Computed values

HfTi$_{2}$Zn$_{2}$Al$_{2}$ in P2/m, No. 10 by r2SCAN => lattice parameter a 4.160 Å, unit-cell edge length b 2.897 Å, c lattice constant 9.664 Å, crystallographic density D$_{x}$ 6.702 g cm⁻³, nearest-neighbor distance averaged over all atoms 2.637 Å
KTlO in C2/m, -0.8% uniaxial strain along [100] by HSE12s => theoretical minimum direct band gap 2.589 eV
tetragonal calcium titanate perovskite, +0.75% uniaxial strain along [110] by MACE-MPA-0 (machine-learned potential) (remark: without LO-TO splitting) => maximum zone-center phonon frequency (no LO-TO splitting) 814 cm-1
Bi$_{4}$Sb$_{2}$Se$_{9}$ in Cm, No. 8 by PET-OMat-S+D3(BJ) (machine-learned potential) => lowest zone-center optical phonon frequency (negative if imaginary) 41.64 cm-1
NbCo$_{3}$ in I4/mmm, No. 139, at 4.5 GPa by PBEsol => density of electronic states g(E) within roughly 0.2 eV on either side of the Fermi level 1.124 states/eV per atom, Fermi-surface average of v$_{F}$ 2.412 10⁵ m/s, spin polarization ratio near the Fermi energy -20.02 %, highest spin moment of any atom 0.819 μ_B, magnetocrystalline anisotropy K per atom (K > 0 for an easy axis) 0.035 meV per atom, volumetric magnetocrystalline anisotropy K$_{mc}$ (positive for easy axis, negative for easy plane) 0.490 MJ/m³
Ti$_{2}$RuGe$_{2}$ in P4/mbm, No. 127 by r2SCAN+SOC => volume 15.4 Å3/atom
RhAu$_{8}$ in I4/mmm, No. 139, +1.5% uniaxial strain along [001] by SOGGA => density of electronic states g(E) within roughly 0.2 eV on either side of the Fermi level 0.481 states/eV per atom, strain energy E$_{s}$ 0.300 meV per atom, σ$_{uniaxial}$ (tensile > 0) 0.706 GPa
ordered Hf$_{2}$Fe$_{2}$CuRhAl$_{0.5}$In$_{1.5}$ in Fmm2, No. 42 by r2SCAN (remark: not the ground state) => volume 15.8 Å3/atom